First-principles data

Mg at the Σ5 (001) twist grain boundary in fcc Cu, A = 0.64 nm² per solute by r²SCAN (remark: this method missed its lab check) -> min E_seg vs. substitutional solute in bulk Cu (E_seg < 0: segregation favored) -0.47 eV
Ru at the coincidence interface of Cu(111) with Ti-terminated TiN(111), one solute atom per 0.66 nm², matched at 4:3 surface cells, rotated by 30°, TiN strained by -2.4% and -2.4% by r²SCAN (remark: not checked against measurements; an idealized interface, with no sites tried inside the TiN) -> min E_seg vs. substitutional solute in bulk Cu (E_seg < 0: segregation favored) -1.01 eV
Al at the coincidence boundary between Cu (111) and Ti (0001), one solute atom per 0.66 nm², with Ti strained -0.6% and -0.6% to fit a 4:3 surface-cell match at 30° rotation by r²SCAN (remark: not checked against measurements; an idealized interface, with no sites tried inside the Ti) -> min E_seg vs. substitutional solute in bulk Cu (E_seg < 0: segregation favored) -0.02 eV
Cl at the coincidence interface of Cu(111) with N-terminated WC-type TaN(0001), one solute atom per 0.66 nm², matched at 4:3 surface cells, rotated by 30°, TaN strained by -0.6% and -0.6% by r²SCAN (remark: not checked against measurements; an idealized interface, with no sites tried inside the TaN) -> min E_seg vs. substitutional solute in bulk Cu (E_seg < 0: segregation favored) -0.24 eV
Ru at the coincidence interface of Cu(111) with Ru(0001), substituting on the most open Cu site, one solute atom per 0.72 nm², matched at 13:12 surface cells, rotated by 16.1°, Ru strained by -2.7% and -2.7% by r²SCAN (remark: not checked against measurements; an idealized interface, with no sites tried inside the Ru) -> energy change on moving the solute from a substitutional site in bulk Cu to the segregation site -0.35 eV